Computed values

Calculations on spinel Zn$_{2}$SiO$_{4}$ with r²SCAN+D3(BJ)-ATM yield a formation enthalpy of -2.19 eV/atom. Experimentally, Zn2SiO4 (willemite, R-3) has a formation enthalpy of -1636.5 kJ/mol (298 K).

Calculations on Ga$_{2}$CuLiSe$_{4}$ (I-42m) (+1% uniaxial strain along [100]) with BEEF-vdW yield a calculated E$_{g}$ (direct) of 0.421 eV.